DFT results

tetragonal Ru3RhAl4 (space group I4/mmm) was studied in r²SCAN+D3(BJ), where its formation energy per atom equals -0.9 eV/atom.